formula, symmetry, system, functional, remark, result
Sr2PtPd3, #166, "Ni_Pt, site fraction 1/4", PBEsol, -, DOS near EF (about ±0.4 eV) 0.513 states/eV per atom
AgAl, #156, "Zn_Al (site 1 of 3), doped with 8.33% zinc", HSEsol, -, DOS near EF (about ±0.4 eV) 0.261 states/eV per atom
La3Pd4Zn4, #12, -, OFR2, -, DOS near EF (about ±0.4 eV) 0.551 states/eV per atom
Ta2WGe6, #21, -, r²SCAN-L, -, DOS near EF (about ±0.4 eV) 0.317 states/eV per atom
Rh2PtAl, #119, "neutral Al_Pt, 32-atom host supercell", HISS, -, DOS near EF (about ±0.4 eV) 0.534 states/eV per atom
RuCo5Cu2, #187, -, r2SCAN, -, DOS near EF (about ±0.4 eV) 0.815 states/eV per atom; near-EF spin polarization -46.27 %; highest spin magnetic moment among all atomic sites 1.923 μB
permingeatite (Cu3SbSe4), -, -, BEEF-vdW, -, DOS near EF (about ±0.4 eV) 0.461 states/eV per atom
WP2, #12, "vanadium at the tungsten position, site fraction 1/12", HSE06, -, DOS near EF (about ±0.4 eV) 0.254 states/eV per atom
IrRhNiAl3, #156, "Zn_Al (next to 3 Ir, 2 Ni and 3 Rh), site fraction 1/18", PBEsol, -, DOS near EF (about ±0.4 eV) 0.488 states/eV per atom
Ca2Pt4ZnSn3, #115, "neutral V_Pt (site 2 of 3), 30-atom host supercell", r²SCAN+SOC, -, DOS near EF (about ±0.4 eV) 0.449 states/eV per atom
PdAu9Ag2, #123, "neutral V_Au (site 3 of 4), 24-atom host supercell", HSEsol, -, DOS near EF (about ±0.4 eV) 0.239 states/eV per atom
YNi2Zn3, #191, -, HSE06, -, DOS near EF (about ±0.4 eV) 0.447 states/eV per atom
CaNi4Sn2, #140, "Ga_Sn, site fraction 1/8", HSE06, -, DOS near EF (about ±0.4 eV) 0.395 states/eV per atom
Ir2NiCu2Al3, #35, "Pt_Ni, site fraction 1/4", PBEsol, -, DOS near EF (about ±0.4 eV) 0.480 states/eV per atom
Ca2Zn3, Immm, "Al substituting for Zn (site 1 of 2), 8.33% Al", optB88-vdW, -, DOS near EF (about ±0.4 eV) 0.533 states/eV per atom
Co2Ni2GeSi3, #6, "Fe_Co (10-fold site), site fraction 1/8", r2SCAN, -, DOS near EF (about ±0.4 eV) 0.314 states/eV per atom; near-EF spin polarization -6.23 %; net spin magnetic moment per cell 1.764 μB; highest spin magnetic moment among all atomic sites 1.180 μB
Sb3Te2, R-3m, "neutral Sb-on-Te antisite, 65-atom cell", SOGGA, -, DOS near EF (about ±0.4 eV) 0.526 states/eV per atom
InAl5N5As, #156, -, LDA, -, DOS near EF (about ±0.4 eV) 0.122 states/eV per atom
Hf4C2SbAs, #187, "Ti_Hf (site 1 of 2), site fraction 1/16", r2SCAN, -, DOS near EF (about ±0.4 eV) 0.412 states/eV per atom
NiCu5Al4, #8, "neutral V_Al (next to 2 Al, 8 Cu and 1 Ni), 30-atom host supercell", HSEsol, -, DOS near EF (about ±0.4 eV) 0.265 states/eV per atom
ZrP, #160, "neutral V_P (site 2 of 2), 28-atom host supercell", HSE06, -, DOS near EF (about ±0.4 eV) 0.280 states/eV per atom
MnRhCoGe, #216, -, optB86b-vdW, -, DOS near EF (about ±0.4 eV) 0.399 states/eV per atom; near-EF spin polarization 43.33 %; highest spin magnetic moment among all atomic sites 3.323 μB
Ti6CuTeSe, #174, -, HSE06, -, DOS near EF (about ±0.4 eV) 0.440 states/eV per atom; enthalpy of mixing ΔH_mix from the P-62m end members Ti6CuTe2 and Ti6CuSe2 4.937 meV/atom
CoCuAl3, #160, "neutral V_Al (next to 3 Co), 35-atom host supercell", HSE06, -, DOS near EF (about ±0.4 eV) 0.311 states/eV per atom; near-EF spin polarization -6.02 %; net spin magnetic moment per cell 12.99 μB; highest spin magnetic moment among all atomic sites 1.894 μB
Pd2F5, #2, "Cl_F (site 2 of 3), site fraction 1/20", PBEsol, -, DOS near EF (about ±0.4 eV) 0.495 states/eV per atom
Mo3SnS7Te, #156, "Sb_Mo (site 1 of 3), doped with 16.7% antimony", HSE06, -, DOS near EF (about ±0.4 eV) 0.085 states/eV per atom
ScZn2, P63/mmc, -, optB88-vdW, -, DOS near EF (about ±0.4 eV) 0.886 states/eV per atom
La7Bi2SbN2, #139, "neutral O_i, 24-atom host supercell", HSE06, -, DOS near EF (about ±0.4 eV) 0.516 states/eV per atom
UAuCu4, #216, "Zn_Cu, doped with 25% zinc", LDA, not the ground state, DOS near EF (about ±0.4 eV) 1.341 states/eV per atom; near-EF spin polarization 88.11 %; net spin magnetic moment per cell 2.002 μB; highest spin magnetic moment among all atomic sites 1.821 μB
ScZrRuCo, F-43m, "Ni substituting for Co, 1 in 8", r2SCAN, -, DOS near EF (about ±0.4 eV) 0.399 states/eV per atom; near-EF spin polarization 18.41 %; net spin magnetic moment per cell 4.139 μB; highest spin magnetic moment among all atomic sites 1.300 μB
In3GaP2Sb2, #6, "Al_In (site 1 of 3), site fraction 1/12", HISS, -, DOS near EF (about ±0.4 eV) 0.036 states/eV per atom
Hf2TiNbN4, #119, -, optB88-vdW, -, DOS near EF (about ±0.4 eV) 0.434 states/eV per atom